Crystal & Space group & Case & Theory & Remark & Result \\
\hline
ordered Cd0.5Hg0.5I2 & #115 & - & PET-MAD-S 1.6+D3(BJ) (machine-learned potential) & - & volume 40.3 Å³/atom \\
Pb3Ge5 & #8 & - & GGA-PBE & - & volume 30.8 Å³/atom \\
PbSnSe2Te & - & freestanding sheet & HSE06 & doubtful: this k-mesh is coarse for a metal & work function 6.15 eV \\
CuGaBr4 & - & freestanding sheet, +4% equibiaxial in-plane strain & GGA-PBE & - & electron affinity 4.95 eV \\
ordered Ga0.75Al0.25As & #115 & +2% biaxial strain parallel to (001) & GGA-PBEsol & without LO-TO splitting & highest zone-center phonon frequency 362 cm-1 \\
Tl2LaLuS4 & #12 & keeping the Cs2LaLuS4 lattice & GGA-PBE & - & mean electron effective mass 0.78 m_e \\
ordered Cd0.5Hg0.5S & #115 & -1% [110] uniaxial strain & Stillinger-Weber (force field) & - & volume 24.9 Å³/atom \\
Ba3CrAsSb2 & Cmce & - & GGA-PBE & - & net magnetic moment 0.43 μB/atom \\
4H-ZnS & P63mc & started as P63mc (form 2) & Stillinger-Weber (force field) & - & energy relative to the P63mc (form 1) structure -0.02 meV/atom \\
SnGe & R3m & - & GGA-PBEsol & - & density of states within about 0.2 eV of the Fermi level 0.166 states/eV per atom \\
Pb2BiNbO6 & #87 & - & GGA-PBEsol & - & mean electron effective mass 0.39 m_e \\
RbCr3TaO9 & Pmn21 & - & PBE+U & - & lattice constant a 3.926 Å; lattice constant b 6.244 Å; lattice constant c 14.78 Å \\
breithauptite (NiSb) & #194 & +1% [0001] uniaxial strain & LDA & without LO-TO splitting & highest zone-center phonon frequency 256 cm-1 \\
In2BAlN4 & #82 & -1% biaxial strain parallel to (001) & GGA-PBEsol & - & hole mass (harmonic mean over directions) 1.125 m_e; energy relative to the unstrained cell 1.837 meV/atom; mean in-plane stress, positive in tension -2.585 GPa \\
Pt6ZnSn & #123 & +1.2% [001] uniaxial strain & PET-OMat-S (machine-learned potential) & - & volume 16.0 Å³/atom \\
Mg6ZnO7 & R-3m & +2.4% biaxial strain in the (0001) plane, other dimensions held & GGA-PBE & - & mean electron effective mass 0.38 m_e \\